[RPBE//r2SCAN+rVV10] bare Al(111) surface, reaction MoO2Cl2 → MoOCl2* + O* (dissociative adsorption), 1.10 nm² surface cell (remark: not checked against measurements; other bonds change too): E(product) − E(separated reactants) = -2.21 eV